Computed values

When HfTiGe (P$\bar{6}$2m, No. 189) is calculated with r2SCAN+SOC, the electronic DOS in a window of about ±0.2 eV centered on the Fermi energy is 0.490 states/eV per atom. We ran PBEsol on SrZnGa (11$\bar{2}$0) (P6$_3$/mmc, No. 194) (4.5 Å film) (remark: doubtful) and found that its electronic DOS in a window of about ±0.2 eV centered on the Fermi energy is 0.864 states/eV per atom. When Ag$_8$Sb (100) (I4/mmm, No. 139) (4.3 Å film) is calculated with PBEsol, the electronic DOS in a window of about ±0.2 eV centered on the Fermi energy is 0.372 states/eV per atom. We ran PBEsol on Zn$_4$Al (0001) (R$\bar{3}$m, No. 166) (10.9 Å film) and found that its electronic DOS in a window of about ±0.2 eV centered on the Fermi energy is 0.322 states/eV per atom. We ran r2SCAN on Ti$_2$Al$_3$ (100) (I4/mmm, No. 139) (7.0 Å film) and found that its electronic DOS in a window of about ±0.2 eV centered on the Fermi energy is 0.649 states/eV per atom. We ran HSE06 on Hf$_3$C$_2$N (10$\bar{1}$0) (P$\bar{3}$m1, No. 164) (8.4 Å film) and found that its electronic DOS in a window of about ±0.2 eV centered on the Fermi energy is 0.386 states/eV per atom. When KRh$_2$P$_2$ (101) (I4/mmm, No. 139) (11.1 Å film) is calculated with r2SCAN+SOC, the electronic DOS in a window of about ±0.2 eV centered on the Fermi energy is 0.457 states/eV per atom. We ran r2SCAN on the (110) surface of Ta3W2Mo (P4/mmm) (6.8 Å film) and found that its electronic DOS in a window of about ±0.2 eV centered on the Fermi energy is 0.928 states/eV per atom. We ran SOGGA on Rh$_2$PdZn$_3$ (110) (P4/mmm, No. 123) (8.4 Å film) (remark: doubtful) and found that its electronic DOS in a window of about ±0.2 eV centered on the Fermi energy is 0.572 states/eV per atom. When Ir$_2$Pt (0001) (P$\bar{3}$m1, No. 164) (13.4 Å film) is calculated with PBEsol, the electronic DOS in a window of about ±0.2 eV centered on the Fermi energy is 1.428 states/eV per atom. When Nb$_4$Ru$_5$Zn (110) (P4/mmm, No. 123) (6.7 Å film) is calculated with r2SCAN, the electronic DOS in a window of about ±0.2 eV centered on the Fermi energy is 0.675 states/eV per atom. When the (10-10) surface of GdLa2O3 (P-3m1) (9.2 Å film) is calculated with HSEsol, the electronic DOS in a window of about ±0.2 eV centered on the Fermi energy is 0.258 states/eV per atom and the spin polarisation near the Fermi level is 8.75 %. We ran optPBE-vdW on the (001) surface of TaW2Mo8 (C2/m) (17.8 Å film) and found that its electronic DOS in a window of about ±0.2 eV centered on the Fermi energy is 0.667 states/eV per atom. When Mo$_3$Co$_3$Al$_2$ (R32, No. 155) is calculated with HSE12s, the electronic DOS in a window of about ±0.2 eV centered on the Fermi energy is 0.696 states/eV per atom. We ran r2SCAN+rVV10 on CrMoCN (11$\bar{2}$0) (P3m1, No. 156) (4.2 Å film) and found that its electronic DOS in a window of about ±0.2 eV centered on the Fermi energy is 0.578 states/eV per atom. When MgLaRhSi$_2$ (100) (I$\bar{4}$m2, No. 119) (4.1 Å film) is calculated with vdW-DF-cx, the electronic DOS in a window of about ±0.2 eV centered on the Fermi energy is 0.673 states/eV per atom.